DFT results

Ni3In2Sb2(010) (Cm), film 10.2 angstroms in thickness; GGA-PBE; mean distance to the nearest neighbour: 2.576 Å; distance between the film's outermost nuclei: 8.629 Å; shortest distance between two atoms: 2.505 Å
Co2GeSi (P21), (100) surface, 8.9 Å film; GGA-PBEsol; mean distance to the nearest neighbour: 2.311 Å; distance between the film's outermost nuclei: 7.654 Å; shortest distance between two atoms: 2.261 Å
LaAsTe(010) (Pnma), film 8.3 angstroms in thickness; r²SCAN; mean distance to the nearest neighbour: 2.799 Å; distance between the film's outermost nuclei: 6.554 Å; shortest distance between two atoms: 2.424 Å
GeSi2N4(010) (P21/m), film 7.4 angstroms in thickness; GGA-PBEsol; mean distance to the nearest neighbour: 1.716 Å; distance between the film's outermost nuclei: 6.547 Å; shortest distance between two atoms: 1.615 Å
ordered InAs0.5Sb0.5(11-20) (P3m1), film 8.9 angstroms in thickness; GGA-PBEsol; mean distance to the nearest neighbour: 2.666 Å; distance between the film's outermost nuclei: 7.598 Å; shortest distance between two atoms: 2.600 Å
InGaN2 (I-42d), (110) surface, 5.1 Å film; GGA-PBE; mean distance to the nearest neighbour: 1.952 Å; distance between the film's outermost nuclei: 3.734 Å; shortest distance between two atoms: 1.866 Å
PtPdTe4(001) (P21/c), film 6.6 angstroms in thickness; GGA-PBEsol; mean distance to the nearest neighbour: 2.678 Å; distance between the film's outermost nuclei: 5.081 Å; shortest distance between two atoms: 2.667 Å
SnSi2CGe2 (Imm2), (010) surface, 7.8 Å film; GGA-PBE; mean distance to the nearest neighbour: 2.239 Å; distance between the film's outermost nuclei: 6.893 Å; shortest distance between two atoms: 1.945 Å
Al2SeS (P63mc), sheet, 1 layer; PBE+D3(BJ); mean distance to the nearest neighbour: 2.384 Å; height between the outermost atoms: 4.819 Å; lattice constant a: 3.638 Å
W2MoSi4Ge2(001) (C2), film 13.4 angstroms in thickness; GGA-PBE; mean distance to the nearest neighbour: 2.520 Å; distance between the film's outermost nuclei: 11.66 Å; shortest distance between two atoms: 2.425 Å
HfSiTe(100) (P4/nmm), film 7.3 angstroms in thickness; GGA-PBE; mean distance to the nearest neighbour: 2.658 Å; distance between the film's outermost nuclei: 5.731 Å; shortest distance between two atoms: 2.481 Å
ordered Zr0.5Ti0.5Si(100) (Pmn21), film 5.6 angstroms in thickness; GGA-PBE; mean distance to the nearest neighbour: 2.503 Å; distance between the film's outermost nuclei: 3.920 Å; shortest distance between two atoms: 2.395 Å
GaSb(100) (I-4m2), film 5.4 angstroms in thickness; GGA-PBEsol; mean distance to the nearest neighbour: 2.884 Å; distance between the film's outermost nuclei: 3.450 Å; shortest distance between two atoms: 2.884 Å
hexagonal CdS(10-10), film 10.7 angstroms in thickness; GGA-PBEsol; mean distance to the nearest neighbour: 2.471 Å; distance between the film's outermost nuclei: 8.782 Å; shortest distance between two atoms: 2.406 Å
Mn (Fm-3m), (111) surface, 14.0 Å film; GGA-PBEsol (remark: doubtful); mean distance to the nearest neighbour: 2.386 Å; distance between the film's outermost nuclei: 11.84 Å; shortest distance between two atoms: 2.350 Å
Al2NP (P3m1), (11-20) surface, 7.0 Å film; GGA-PBE; mean distance to the nearest neighbour: 1.971 Å; distance between the film's outermost nuclei: 6.386 Å; shortest distance between two atoms: 1.814 Å
GaAl2NP2(100) (I-4m2), film 5.5 angstroms in thickness; GGA-PBE; mean distance to the nearest neighbour: 2.114 Å; distance between the film's outermost nuclei: 4.316 Å; shortest distance between two atoms: 1.894 Å
HfTaSn2S8 (P2/m), sheet, 2 layers; PBE+D3(BJ); mean distance to the nearest neighbour: 2.508 Å; height between the outermost atoms: 8.936 Å; mean spacing of the layers: 5.781 Å
ordered In0.5Ga0.5Se0.5Te0.5 (P3m1), two-dimensional crystal, 2-layer stack; PBE+D3(BJ); mean distance to the nearest neighbour: 2.643 Å; height between the outermost atoms: 13.69 Å; mean spacing of the layers: 8.595 Å
HfTi2N3 (C2/c), (010) surface, 4.6 Å film; GGA-PBEsol; mean distance to the nearest neighbour: 2.082 Å; distance between the film's outermost nuclei: 2.980 Å; shortest distance between two atoms: 2.006 Å
AuCdSb(110) (F-43m), film 9.4 angstroms in thickness; GGA-PBE; mean distance to the nearest neighbour: 2.834 Å; distance between the film's outermost nuclei: 7.263 Å; shortest distance between two atoms: 2.788 Å
YScInN3(110) (I4mm), film 7.1 angstroms in thickness; GGA-PBE; mean distance to the nearest neighbour: 2.254 Å; distance between the film's outermost nuclei: 4.821 Å; shortest distance between two atoms: 2.161 Å
Sb2Se3 (Pnma), two-dimensional crystal, 2-layer stack; PBE+D3(BJ); mean distance to the nearest neighbour: 2.675 Å; height between the outermost atoms: 11.22 Å; mean spacing of the layers: 5.962 Å
TiGaSb(100) (Fdd2), film 7.9 angstroms in thickness; GGA-PBEsol; mean distance to the nearest neighbour: 2.670 Å; distance between the film's outermost nuclei: 6.965 Å; shortest distance between two atoms: 2.614 Å